r²SCAN gives Ni₂Rh₃Pt (space group #12) a Bader volume averaged over Ni sites of 10.5 Å3, a Bader volume averaged over Rh sites of 13.8 Å3 and a Bader volume averaged over Pt sites of 16.6 Å3.
r²SCAN predicts that PtAu4Zn5 (space group P4/mmm) has a Bader volume averaged over Pt sites of 18.9 Å3, a Bader volume averaged over Au sites of 19.8 Å3 and a Bader volume averaged over Zn sites of 11.1 Å3.